Q: What does r2SCAN+rVV10 give for InMe3 adsorbed on β-Si3N4(0001) with 6.0 F and 6.0 NH per nm² (molecular adsorption, coverage 0.67 nm⁻²) (remark: not checked against measurements)?
A: The binding energy to the surface (negative if bound) is -0.59 eV.

Q: What does ωB97M-V//r2SCAN+rVV10 give for Al(acac)3 on the hydroxylated α-Al2O3(0001) surface with 15.3 bridging OH per square nanometre (molecular adsorption, coverage 0.73 nm⁻²) (remark: not checked against measurements)?
A: The binding energy to the surface (negative if bound) is -1.14 eV.

Task: estimate the rev-vdW-DF2//r2SCAN+rVV10 result for AlMe2Cl adsorbed on fluorinated bixbyite In2O3(111), with 10.1 F per nm² (molecular adsorption, coverage 0.56 nm⁻²) (remark: not checked against measurements; one of several forms of this termination; counts from the monomer, though the vapour can be largely dimers; a bond of the surface opens).
Answer: binding energy to the surface (negative if bound) -2.15 eV

Q: What does HSE06-D3//r2SCAN+rVV10 give for NEt3 adsorbed on Si0.5Ge0.5(100)-(2×1), with one H on each dimer atom (molecular adsorption, coverage 0.82 nm⁻²) (remark: not checked against measurements; one random arrangement of the alloy)?
A: The binding energy to the surface (negative if bound) is -0.51 eV.

Q: What does RPA+rSE@PBEsol//r2SCAN+rVV10 give for pyridine adsorbed on fluorinated monoclinic HfO2(001), with 7.6 bridging F per nm² (molecular adsorption, coverage 0.95 nm⁻²) (remark: not checked against measurements; one of several forms of this termination; the surface is metastable, as it has a lower form)?
A: The binding energy to the surface (negative if bound) is -1.61 eV.

Task: estimate the r2SCAN+rVV10//rev-vdW-DF2 result for CH3CHCH2 on Ru(10-15) (remark: the same calculation in rev-vdW-DF2 missed its lab check).
Answer: ΔE_ads (negative for stable adsorption) -2.09 eV and formation energy referenced to gas-phase CH4 and H2 1.08 eV

Q: What does optB88-vdW//rev-vdW-DF2 give for AlH2Cl* on Al/Rh-terminated RhAl(110) (remark: the same calculation in rev-vdW-DF2 missed its lab check)?
A: The ΔE_ads (negative for stable adsorption) is -2.94 eV and the formation energy relative to Al(s), HCl(g) and H2(g) is -3.33 eV.

Q: What does rev-vdW-DF2//r2SCAN+rVV10 give for SiMe3(OMe) adsorbed on α-quartz SiO2(0001) with 9.7 geminal silanols per nm² (molecular adsorption, coverage 0.70 nm⁻²) (remark: the same calculation in r2SCAN+rVV10 missed its lab check)?
A: The binding energy to the surface (negative if bound) is -0.60 eV.

Task: estimate the r2SCAN+rVV10 result for OH on a distorted clean cubic TaN(100) surface (molecular adsorption, coverage 0.65 nm⁻²) (remark: this method missed its lab check; the thin slab distorts; the surface is metastable, as it has a lower form).
Answer: binding energy to the surface (negative if bound) -4.63 eV

Task: estimate the rev-vdW-DF2//r2SCAN+rVV10 result for TiCl4 adsorption on diamond(100)-(2 × 1) with both dimer atoms each bearing one H (molecular adsorption, coverage 0.99 nm⁻²) (remark: not checked against measurements; the gap nearly closes, so it's sensitive to the cell and method).
Answer: binding energy to the surface (negative if bound) -0.33 eV

Task: estimate the r2SCAN+rVV10 result for atomic H on the mono-Cl Si(100) 2×1 dimer surface (surface concentration 0.85E14 cm-2) (remark: not checked against measurements; a bond of the surface opens).
Answer: binding energy to the surface (negative if bound) -1.29 eV and adsorption energy E_ads, with ½ E(H2) as the adsorbate reference 1.05 eV

Q: What does vdW-DF2 give for chlorine adatom on a clean iridium (111) surface (surface concentration 0.98E14 cm-2) (remark: the same calculation in r2SCAN+rVV10 missed its lab check)?
A: The binding energy to the surface (negative if bound) is -2.55 eV and the adsorption energy E_ads, with ½ E(Cl2) as the adsorbate reference is -1.41 eV.

Q: What does vdW-DF2 give for iPrOH adsorbed on bare Ta(110) (molecular adsorption, coverage 0.81 nm⁻²) (remark: the same calculation in r2SCAN+rVV10 missed its lab check; at best metastable, as a reacted form is lower in r2SCAN+rVV10)?
A: The binding energy to the surface (negative if bound) is -0.83 eV.

Task: estimate the RPBE//rev-vdW-DF2 result for adsorbed cyclo-CH2CH2CH2CHCH on hexagonal MoSi2(10-11) with Si termination (remark: the same calculation in rev-vdW-DF2 missed its lab check).
Answer: ΔE_ads (negative for stable adsorption) -0.52 eV and formation energy referenced to gas-phase CH4 and H2 4.85 eV

Task: estimate the rev-vdW-DF2//r2SCAN+rVV10 result for (2,4-dimethylpentadienyl)(ethylcyclopentadienyl)ruthenium adsorbed on bare Cu2O(111) (molecular adsorption, coverage 0.81 nm⁻²) (remark: not checked against measurements; the surface is metastable, as it has a lower form).
Answer: binding energy to the surface (negative if bound) -1.39 eV

Task: estimate the rev-vdW-DF2 result for N2H4 on Mo(110) at an initial Cp coverage of 2.3 nm⁻² (A = 1.75 nm²) (remark: this method missed its lab check on clean surfaces).
Answer: ΔE_ads (negative for stable adsorption) -1.27 eV

Task: estimate the RPA+rSE@PBEsol//r2SCAN+rVV10 result for HfCl4 on Ge(100)-(2×1) with each dimer atom capped by a single Cl (molecular adsorption, coverage 0.78 nm⁻²) (remark: not checked against measurements; probably bound too strongly, as single excitations are large).
Answer: binding energy to the surface (negative if bound) -0.61 eV

Task: estimate the optB88-vdW//rev-vdW-DF2 result for [Al(CH3CH(CH2)CH3)2Br] adsorbed on the Al3Sc(111) slab with both Al and Sc in its terminating layer (remark: the same calculation in rev-vdW-DF2 missed its lab check).
Answer: ΔE_ads (negative for stable adsorption) -2.04 eV and formation energy ΔEf with respect to solid aluminum and gaseous HBr, CH4 and H2 1.74 eV

Q: What does RPBE//rev-vdW-DF2 give for N2(ads) on Al3Ti(110) with Al termination (remark: the same calculation in rev-vdW-DF2 missed its lab check)?
A: The ΔE_ads (negative for stable adsorption) is 0.15 eV and the formation energy referenced to gas-phase NH3 and H2 is 1.76 eV.

Task: estimate the optB88-vdW//rev-vdW-DF2 result for cyclo[CH2CH2CH2CH2CH2CH2]* on Rh(211) (remark: the same calculation in rev-vdW-DF2 missed its lab check).
Answer: ΔE_ads (negative for stable adsorption) -0.90 eV and formation energy referenced to gas-phase CH4 and H2 2.93 eV

Q: What does optB88-vdW give for WF6 adsorbed on bare TiSi2(001), Strukturbericht type C54 (molecular adsorption, coverage 0.64 nm⁻²) (remark: not checked against measurements; the thin slab distorts; the surface is metastable, as it has a lower form; at best metastable, as a reacted form is lower in r2SCAN+rVV10)?
A: The binding energy to the surface (negative if bound) is -2.98 eV.

Q: What does rev-vdW-DF2//r2SCAN+rVV10 give for Ru(EtCp)2 adsorbed on bare monoclinic WO3(001) (coverage 0.92 per nm², intact) (remark: not checked against measurements; the gap nearly closes, so it's sensitive to the cell and method)?
A: The binding energy to the surface (negative if bound) is -1.17 eV.

Q: What does RPBE-D3//r2SCAN+rVV10 give for Si2Cl6 adsorbed on bare amorphous InGaZnO4 (coverage 0.86 per nm², intact) (remark: not checked against measurements; one small patch, and a learned potential made the glass; at best metastable, as a reacted form is lower in r2SCAN+rVV10)?
A: The binding energy to the surface (negative if bound) is -1.28 eV.

Q: What does r2SCAN+rVV10//rev-vdW-DF2 give for cyclo[C(CHCH3)CHCHCHCH] adsorbed on Al-terminated RuAl(100) precovered with 7.4 Al per nm² (1.07 nm² cell) (remark: the same calculation in rev-vdW-DF2 missed its lab check on clean surfaces; an adsorbed state may be short-lived)?
A: The ΔE_ads (negative for stable adsorption) is -2.24 eV and the coverage-induced change in adsorption energy from the clean surface (positive if weaker) is 0.39 eV.